Compound  Space group  Case  Theory  Remark  Result
Al  Fm-3m  cleavage through a sheet of interstitial He in the (111) plane, 3.63 He per nm² or 1 per 4 primitive cells of the plane, neutral cell, cut between atomic planes 2.30 Å apart  r2SCAN  the guests by themselves already part the crystal  decohesion energy without relaxation at a separation of 0.25 Å beyond the equilibrium interplanar spacing 0.037 J m-2; decohesion energy without relaxation at a separation of 0.45 Å beyond the equilibrium interplanar spacing 0.090 J m-2; decohesion energy without relaxation at a separation of 0.65 Å beyond the equilibrium interplanar spacing 0.153 J m-2; decohesion energy without relaxation at a separation of 0.72 Å beyond the equilibrium interplanar spacing 0.175 J m-2; decohesion energy without relaxation at a separation of 0.9 Å beyond the equilibrium interplanar spacing 0.233 J m-2; decohesion energy without relaxation at a separation of 1.4 Å beyond the equilibrium interplanar spacing 0.370 J m-2
Ru  #194  cleavage along a (0001) plane doped with Be at Ru sites, 3.95 Be per nm² or 1 per 4 primitive cells of the plane, neutral cell, cut between atomic planes 2.13 Å apart  r2SCAN  -  decohesion energy without relaxation at a separation of 2.2 Å beyond the equilibrium interplanar spacing 4.896 J m-2; ideal work of separation (rigid, fully separated) 5.371 J m-2
LiNbO₃  #161  cleavage fracture on (112̄0) planes, LiNbO3-type structure, a corrugated cut whose sides interlock by 0.73 Å, with O outermost on both sides  r2SCAN  this cut was chosen for its relaxed work, and a flat one may break fewer bonds  decohesion energy without relaxation at a separation of 1.4 Å beyond the equilibrium interplanar spacing 2.893 J m-2; decohesion energy without relaxation at a separation of 1.9 Å beyond the equilibrium interplanar spacing 3.477 J m-2; decohesion energy without relaxation at a separation of 2.6 Å beyond the equilibrium interplanar spacing 3.848 J m-2; decohesion energy without relaxation at a separation of 3.6 Å beyond the equilibrium interplanar spacing 4.012 J m-2; ideal work of separation (rigid, fully separated) 4.061 J m-2
RhAl  #221  cleavage fracture on (111) planes, cut between atomic planes 0.86 Å apart, with Al outermost on one side and Rh on the other  r2SCAN  -  decohesion energy without relaxation at a separation of 0.15 Å beyond the equilibrium interplanar spacing 0.136 J m-2; decohesion energy without relaxation at a separation of 0.3 Å beyond the equilibrium interplanar spacing 0.462 J m-2; decohesion energy without relaxation at a separation of 0.45 Å beyond the equilibrium interplanar spacing 0.881 J m-2; decohesion energy without relaxation at a separation of 0.6 Å beyond the equilibrium interplanar spacing 1.335 J m-2; decohesion energy without relaxation at a separation of 0.8 Å beyond the equilibrium interplanar spacing 1.942 J m-2; decohesion energy without relaxation at a separation of 1.05 Å beyond the equilibrium interplanar spacing 2.646 J m-2
Cu  Fm-3m  cleavage through a sheet of Sn on Cu sites in the (100) plane, 3.92 Sn per nm² or 1 per 4 primitive cells of the plane, neutral cell, cut between atomic planes 1.79 Å apart  r2SCAN  -  decohesion energy without relaxation at a separation of 2.2 Å beyond the equilibrium interplanar spacing 2.543 J m-2; ideal work of separation (rigid, fully separated) 2.807 J m-2
PtAl₂  #225  cleavage fracture on (100) planes, fluorite-type structure, cut between atomic planes 1.47 Å apart, with Pt outermost on one side and Al on the other  r2SCAN  -  decohesion energy without relaxation at a separation of 1.05 Å beyond the equilibrium interplanar spacing 1.911 J m-2; decohesion energy without relaxation at a separation of 1.4 Å beyond the equilibrium interplanar spacing 2.549 J m-2; decohesion energy without relaxation at a separation of 1.9 Å beyond the equilibrium interplanar spacing 3.175 J m-2; decohesion energy without relaxation at a separation of 2.6 Å beyond the equilibrium interplanar spacing 3.631 J m-2; decohesion energy without relaxation at a separation of 3.6 Å beyond the equilibrium interplanar spacing 3.861 J m-2; ideal work of separation (rigid, fully separated) 3.930 J m-2
TiC  #225  cleavage fracture on (110) planes, cut between atomic planes 1.53 Å apart, with Ti and C outermost on both sides  r2SCAN  -  decohesion energy without relaxation at a separation of 1.4 Å beyond the equilibrium interplanar spacing 5.928 J m-2; decohesion energy without relaxation at a separation of 1.9 Å beyond the equilibrium interplanar spacing 7.129 J m-2; decohesion energy without relaxation at a separation of 2.6 Å beyond the equilibrium interplanar spacing 7.947 J m-2; decohesion energy without relaxation at a separation of 3.6 Å beyond the equilibrium interplanar spacing 8.345 J m-2; ideal work of separation (rigid, fully separated) 8.484 J m-2
ZnS  F-43m  cleavage on the (110) plane, cut between atomic planes 1.91 Å apart, with Zn and S outermost on both sides  r2SCAN  -  decohesion energy without relaxation at a separation of 0.15 Å beyond the equilibrium interplanar spacing 0.067 J m-2; decohesion energy without relaxation at a separation of 0.3 Å beyond the equilibrium interplanar spacing 0.218 J m-2; decohesion energy without relaxation at a separation of 0.45 Å beyond the equilibrium interplanar spacing 0.411 J m-2; decohesion energy without relaxation at a separation of 0.51 Å beyond the equilibrium interplanar spacing 0.493 J m-2; decohesion energy without relaxation at a separation of 0.6 Å beyond the equilibrium interplanar spacing 0.615 J m-2; decohesion energy without relaxation at a separation of 0.8 Å beyond the equilibrium interplanar spacing 0.875 J m-2
Co  #194  cleavage along a (0001) plane doped with Ti at Co sites, 4.78 Ti per nm² or 1 per 4 primitive cells of the plane, neutral cell, cut between atomic planes 1.98 Å apart  PBEsol  -  decohesion energy without relaxation at a separation of 2.2 Å beyond the equilibrium interplanar spacing 4.731 J m-2; ideal work of separation (rigid, fully separated) 5.134 J m-2
SiC  #216  cleavage fracture on (110) planes, cut between atomic planes 1.54 Å apart, with Si and C outermost on both sides  r2SCAN  -  decohesion energy without relaxation at a separation of 1.4 Å beyond the equilibrium interplanar spacing 6.254 J m-2; decohesion energy without relaxation at a separation of 1.9 Å beyond the equilibrium interplanar spacing 7.333 J m-2; decohesion energy without relaxation at a separation of 2.6 Å beyond the equilibrium interplanar spacing 7.889 J m-2; decohesion energy without relaxation at a separation of 3.6 Å beyond the equilibrium interplanar spacing 8.081 J m-2; ideal work of separation (rigid, fully separated) 8.130 J m-2
Mo  #229  cleavage along a (100) plane decorated with H interstitials, 10.07 H per nm² or 1 per primitive cell of the plane, neutral cell, cut between atomic planes 1.58 Å apart  r2SCAN  r2SCAN probably overstates the clean faces' magnetism  decohesion energy without relaxation at a separation of 0.25 Å beyond the equilibrium interplanar spacing 0.355 J m-2; decohesion energy without relaxation at a separation of 0.45 Å beyond the equilibrium interplanar spacing 0.961 J m-2; decohesion energy without relaxation at a separation of 0.65 Å beyond the equilibrium interplanar spacing 1.657 J m-2; decohesion energy without relaxation at a separation of 0.9 Å beyond the equilibrium interplanar spacing 2.507 J m-2; decohesion energy without relaxation at a separation of 1.4 Å beyond the equilibrium interplanar spacing 3.936 J m-2; decohesion energy without relaxation at a separation of 2.2 Å beyond the equilibrium interplanar spacing 5.253 J m-2
CoSi₂  #225  cleavage fracture on (311) planes, fluorite-type structure, cut between atomic planes 0.40 Å apart, with Co outermost on one side and Si on the other  r2SCAN  may be of another magnetic state; r2SCAN probably overstates the clean faces' magnetism  decohesion energy without relaxation at a separation of 1.05 Å beyond the equilibrium interplanar spacing 2.664 J m-2; decohesion energy without relaxation at a separation of 1.4 Å beyond the equilibrium interplanar spacing 3.390 J m-2; decohesion energy without relaxation at a separation of 1.9 Å beyond the equilibrium interplanar spacing 4.056 J m-2; decohesion energy without relaxation at a separation of 2.6 Å beyond the equilibrium interplanar spacing 4.503 J m-2; decohesion energy without relaxation at a separation of 3.6 Å beyond the equilibrium interplanar spacing 4.746 J m-2; ideal work of separation (rigid, fully separated) 4.848 J m-2
Pt  #225  cleavage fracture on (111) planes, cut between atomic planes 2.27 Å apart  r2SCAN  a lower, probably false magnetic state was set aside  decohesion energy without relaxation at a separation of 0.15 Å beyond the equilibrium interplanar spacing 0.135 J m-2; decohesion energy without relaxation at a separation of 0.3 Å beyond the equilibrium interplanar spacing 0.452 J m-2; decohesion energy without relaxation at a separation of 0.45 Å beyond the equilibrium interplanar spacing 0.843 J m-2; decohesion energy without relaxation at a separation of 0.6 Å beyond the equilibrium interplanar spacing 1.239 J m-2; decohesion energy without relaxation at a separation of 0.8 Å beyond the equilibrium interplanar spacing 1.719 J m-2; decohesion energy without relaxation at a separation of 1.05 Å beyond the equilibrium interplanar spacing 2.203 J m-2
In  I4/mmm  cleavage on the (110) plane, body-centred tetragonal structure, cut between atomic planes 2.28 Å apart  r2SCAN  in r2SCAN the structure is unstable, or nearly so, even before it's strained  decohesion energy without relaxation at a separation of 1.4 Å beyond the equilibrium interplanar spacing 0.532 J m-2; decohesion energy without relaxation at a separation of 1.9 Å beyond the equilibrium interplanar spacing 0.665 J m-2; decohesion energy without relaxation at a separation of 2.6 Å beyond the equilibrium interplanar spacing 0.773 J m-2; decohesion energy without relaxation at a separation of 3.6 Å beyond the equilibrium interplanar spacing 0.835 J m-2; ideal work of separation (rigid, fully separated) 0.856 J m-2
InP  F-43m  cleavage through a sheet of interstitial H in the (110) plane, 8.11 H per nm² or 2 per primitive cell of the plane, neutral cell, cut between atomic planes 2.09 Å apart, with In and P outermost on both sides  r2SCAN  the guests' form in the crystal is probably only metastable  ideal work of separation (rigid, fully separated) 2.166 J m-2